Ba2 N4 Ti1 Zr1 [P4mm]
functional: optPBE-vdW
calculated widest gap near the Fermi level: 0.829 eV
calculated gap between filled and empty levels: 0.829 eV